Cs$_{3}$AlO$_{3}$ (P2$_{1}$/c, no. 14), gap: HSE06, wavelength: 589, thickness: 500 by r2SCAN with independent particles and HSE06's gap, at 589 nm -> n at 589 nm (for ħω < direct E$_{g}$) 1.789, Δn at 589 nm (for hν < direct E$_{g}$) 0.037
double perovskite Ca$_{2}$InSbO$_{6}$ by DD-r2SCANH with spin-orbit coupling -> difference between the lowest direct and fundamental band gaps (E$_{dir}$ − E$_{g}$) in DD-r2SCANH 0.07 eV